Calculated properties

The etch step (*O)SiF3 + HCOOH(g) → *OH + SiF3(OCHO)(g) (HCOOH breaking the last Si-O back bond; once the site has reacted with 2 HF) on a-SiO2 (4.1 OH/nm²) (reacting Si initially has nearest neighbors F at 1.56, 1.57 and 1.57 Å and O at 1.60 Å and loses its bond to the one at 1.60 Å, 1.45 nm² cell) was studied in rev-vdW-DF2//r2SCAN+rVV10 (remark: r2SCAN+rVV10 missed its lab check on barriers; a higher saddle may lie on the way; one patch of a glass that a learned potential made; one site of one small amorphous model; the saddle covers only a later part of the step; the surface is metastable, as it has a lower form), where its forward barrier from the adsorbed state equals 0.89 eV and its ΔE_TS vs. isolated reactants equals 0.35 eV.
Within r2SCAN+rVV10, the reaction BCl3(g) → BCl2* + Cl* (dissociative adsorption; BCl2 goes to the Si rest atom and Cl to the Si adatom) at an adatom and the nearest rest atom (bare Si and bare Si) on clean Si(111)-2×2 with adatoms (1.54 nm² supercell) (remark: this method missed its lab check on barriers) is found to have a forward barrier from the adsorbed state of 0.22 eV, a ΔE_TS (vs. separated reactants) of -1.17 eV and a backward energy barrier of 0.95 eV.
Within rev-vdW-DF2//r2SCAN+rVV10, the reaction Si(nBu)(OH)3 → Si(nBu)(OH)2* + OH* (Si(nBu)(OH)3 = butyltrihydroxysilane) on a-HfO2 (6.7 OH/nm²) (1.19 nm² supercell) (remark: r2SCAN+rVV10 missed its lab check on barriers; one patch of a glass that a learned potential made; other bonds change too) is found to have an activation energy E_a referenced to the adsorbed state of 0.76 eV and a saddle-point energy relative to the isolated reactants of -0.88 eV.
Within rev-vdW-DF2//r2SCAN+rVV10, the reaction PH3 → PH2* + H* on Si0.5Ge0.5(100)-p(2×2) (bare surface, buckled dimers) (1.22 nm² supercell) (remark: r2SCAN+rVV10 missed its lab check on barriers; a lower path may exist; one random arrangement of the alloy) is found to have an activation energy E_a referenced to the adsorbed state of 0.51 eV and a saddle-point energy relative to the isolated reactants of -0.53 eV.